Calculated properties

According to transition-state theory on rev-vdW-DF2//r2SCAN+rVV10, tris(cyclopentadienyl)lanthanum adsorbed on amorphous HfO2 surface bearing 6.7 OH groups per nm² (1.19 nm² cell, gas at 10 Pa) (remark: not checked against measurements; one patch of a glass that a learned potential made) has a log10 of the equilibrium fractional coverage of the molecular (non-dissociated) precursor state at 250 °C, ignoring its reactions of -2.9.
According to r2SCAN+rVV10, Mo(C6H6)2 adsorbed on TiN(111) terminated by a full O overlayer where the next N plane would sit, with one H per three O (0.93 nm² cell) (remark: not checked against measurements; a structure isn't fully relaxed) has a molecular adsorption energy, E(surface + molecule) − E(surface) − E(molecule) of -1.01 eV.
According to rev-vdW-DF2//r2SCAN+rVV10, the reaction Hf(NMe2)4 → Hf(NMe2)3* + NMe2* (Hf(NMe2)4 = tetrakis(dimethylamido)hafnium) at a full inhibitor layer of phenol (bound by phenol → C6H5O* + ½ H2; 2.5 per nm²) on bare Ru(0001) (1.57 nm² cell) (remark: not checked against measurements; from a constrained structure, not a true saddle; the inhibitors move aside, over an unknown barrier) has a transition-state energy relative to the separated reactants of 1.18 eV, an energy barrier with respect to the adsorbed state of 1.93 eV and an inhibitor-induced shift in transition-state energy (inhibited minus uninhibited surface, each at its best site) of 3.74 eV.
At the transition-state theory on optB88-vdW//r2SCAN+rVV10 level, bis(ethylbenzene)molybdenum adsorbed on amorphous SiO2 functionalized with 4.1 Si-CH3 groups per square nanometer (1.45 nm² cell) (remark: not checked against measurements; one patch of a glass that a learned potential made; the slab may have a lower form) shows a molecular desorption activation energy from the local Arrhenius slope at 250 °C of 0.84 eV, a 150 °C rate constant for desorption as the intact molecule, as log10(k/s⁻¹) of 7.9, a 250 °C rate constant for desorption as the intact molecule, as log10(k/s⁻¹) of 9.8, a 350 °C rate constant for desorption as the intact molecule, as log10(k/s⁻¹) of 11.1 and a 450 °C rate constant for desorption as the intact molecule, as log10(k/s⁻¹) of 12.0.
According to transition-state theory on rev-vdW-DF2//r2SCAN+rVV10, tetrakis(dimethylamido)molybdenum adsorbed on a full inhibitor layer of aniline (bound by aniline → C6H6N* + ½ H2; 2.7 per nm²), less one molecule per cell, on clean (110) facet of W (1.48 nm² cell) (remark: not checked against measurements; its electronic state is in doubt; with estimated vibrations) has a molecular desorption activation energy from the local Arrhenius slope at 250 °C of 0.72 eV, a 150 °C rate constant for desorption as the intact molecule, as log10(k/s⁻¹) of 10.1, a 250 °C rate constant for desorption as the intact molecule, as log10(k/s⁻¹) of 11.7 and a 350 °C rate constant for desorption as the intact molecule, as log10(k/s⁻¹) of 12.8.
According to transition-state theory on r2SCAN+rVV10, the reaction [C6H6N]* + Ru(acac)2(CO)2 → acac* + [C6H6N]Ru(acac)(CO)2 (Ru(acac)2(CO)2 = bis(acetylacetonato)dicarbonylruthenium) at a full inhibitor layer of aniline (bound by aniline → C6H6N* + ½ H2; 5.4 per nm²) on clean (111) facet of Cu (1.48 nm² cell, gas at 10 Pa) (remark: not checked against measurements; a surface atom is drawn up, over an unknown barrier; from a constrained structure, not a true saddle; with estimated vibrations) has an activation energy for reaction out of the adsorbed state from the Arrhenius equation at 250 °C of 3.23 eV, a log10 of the forward prefactor in s⁻¹ at 250 °C, with the adsorbed state as the initial state of 12.8, a log10 k_fwd (k_fwd in s⁻¹, adsorbed reactant) at 250 °C of -18.2 and a log10 of the reaction probability at 250 °C of -33.0.